Calculated properties

Calculations on Cu3Si [I4/mmm] with PBEsol yield a phonon contribution to the basal-plane electrical resistivity at 300 K of 5.330 uOhm cm, a c-axis electron-phonon resistivity at 300 K of 7.228 uOhm cm, an electron-phonon coupling constant λ of 0.236 and an average distance an electron travels between collisions at 300 K of 16.93 nm. In experiments on Cu3Si (phase not stated), the resistivity is 53 μΩ cm (film, 293 K).
Calculations on TaNbMo2C2 [P3m1] with r2SCAN yield a phonon contribution to the basal-plane electrical resistivity at 300 K of 15.09 uOhm cm, a c-axis electron-phonon resistivity at 300 K of 12.19 uOhm cm, an electron-phonon coupling constant λ of 0.367 and an average distance an electron travels between collisions at 300 K of 8.621 nm.
With r2SCAN, we obtain for TiWGeSi3 [P4mm, #99] a phonon contribution to the basal-plane electrical resistivity at 300 K of 15.47 uOhm cm, a c-axis electron-phonon resistivity at 300 K of 22.97 uOhm cm, an electron-phonon coupling constant λ of 0.349 and an average distance an electron travels between collisions at 300 K of 9.973 nm.
Calculations on HfZn2Sb [I-4m2, #119] with r2SCAN yield a phonon contribution to the basal-plane electrical resistivity at 300 K of 20.34 uOhm cm, a c-axis electron-phonon resistivity at 300 K of 33.56 uOhm cm, an electron-phonon coupling constant λ of 0.381 and an average distance an electron travels between collisions at 300 K of 7.690 nm.
Calculations on B11 TiAu [P4/nmm] with r2SCAN yield a phonon contribution to the basal-plane electrical resistivity at 300 K of 12.89 uOhm cm, a c-axis electron-phonon resistivity at 300 K of 32.74 uOhm cm, an electron-phonon coupling constant λ of 0.248 and an average distance an electron travels between collisions at 300 K of 8.902 nm.
Calculations on TaNbInC [P-3m1, #164] with r2SCAN yield a phonon contribution to the basal-plane electrical resistivity at 300 K of 20.03 uOhm cm, a c-axis electron-phonon resistivity at 300 K of 47.51 uOhm cm, an electron-phonon coupling constant λ of 0.423 and an average distance an electron travels between collisions at 300 K of 6.444 nm.
Calculations on TaNbCN [P63mc, #186] with r2SCAN yield a phonon contribution to the basal-plane electrical resistivity at 300 K of 19.22 uOhm cm, a c-axis electron-phonon resistivity at 300 K of 39.61 uOhm cm, an electron-phonon coupling constant λ of 0.677 and an average distance an electron travels between collisions at 300 K of 4.817 nm.
Calculations on BaIrNiAu [R3m] (on the lattice of BaIrNiCu) with PBEsol yield a phonon contribution to the basal-plane electrical resistivity at 300 K of 15.53 uOhm cm, a c-axis electron-phonon resistivity at 300 K of 46.22 uOhm cm, an electron-phonon coupling constant λ of 0.184 and an average distance an electron travels between collisions at 300 K of 14.01 nm.
With PBEsol, we obtain for Ti2TaZrN4 [I4/mmm, #139] (using the Ti2TaNbN4 cell parameters) a phonon contribution to the basal-plane electrical resistivity at 300 K of 18.67 uOhm cm, a c-axis electron-phonon resistivity at 300 K of 17.67 uOhm cm, an electron-phonon coupling constant λ of 0.995 and an average distance an electron travels between collisions at 300 K of 3.142 nm.
With r2SCAN, we obtain for CaMg3La2 [P4/mmm, #123] a phonon contribution to the basal-plane electrical resistivity at 300 K of 62.78 uOhm cm, a c-axis electron-phonon resistivity at 300 K of 56.31 uOhm cm, an electron-phonon coupling constant λ of 0.355 and an average distance an electron travels between collisions at 300 K of 4.583 nm.
With r2SCAN, we obtain for TiPt2Ni [I-4m2] a phonon contribution to the basal-plane electrical resistivity at 300 K of 25.74 uOhm cm, a c-axis electron-phonon resistivity at 300 K of 16.06 uOhm cm, an electron-phonon coupling constant λ of 0.258 and an average distance an electron travels between collisions at 300 K of 7.893 nm.
Calculations on YPdZnSi2 [I-4m2] with r2SCAN yield a phonon contribution to the basal-plane electrical resistivity at 300 K of 12.02 uOhm cm, a c-axis electron-phonon resistivity at 300 K of 13.41 uOhm cm, an electron-phonon coupling constant λ of 0.209 and an average distance an electron travels between collisions at 300 K of 17.00 nm.
With r2SCAN, we obtain for SrZrCu2Zn2 [P-3m1, #164] a phonon contribution to the basal-plane electrical resistivity at 300 K of 25.12 uOhm cm, a c-axis electron-phonon resistivity at 300 K of 157.6 uOhm cm, an electron-phonon coupling constant λ of 0.529 and an average distance an electron travels between collisions at 300 K of 4.320 nm.
Calculations on Zr4InSnN2 [P-6m2, #187] with r2SCAN yield a phonon contribution to the basal-plane electrical resistivity at 300 K of 23.58 uOhm cm, a c-axis electron-phonon resistivity at 300 K of 75.98 uOhm cm, an electron-phonon coupling constant λ of 0.504 and an average distance an electron travels between collisions at 300 K of 5.471 nm.
Calculations on Ta2AlC MAX phase [P63/mmc] with PBEsol yield a phonon contribution to the basal-plane electrical resistivity at 300 K of 9.595 uOhm cm, a c-axis electron-phonon resistivity at 300 K of 48.81 uOhm cm, an electron-phonon coupling constant λ of 0.303 and an average distance an electron travels between collisions at 300 K of 10.80 nm. Measurements on it find a resistivity of 25.6 μΩ cm (ceramic).
Calculations on Ta4AuC2As [P-6m2, #187] with r2SCAN yield a phonon contribution to the basal-plane electrical resistivity at 300 K of 24.06 uOhm cm, a c-axis electron-phonon resistivity at 300 K of 57.69 uOhm cm, an electron-phonon coupling constant λ of 0.302 and an average distance an electron travels between collisions at 300 K of 7.994 nm.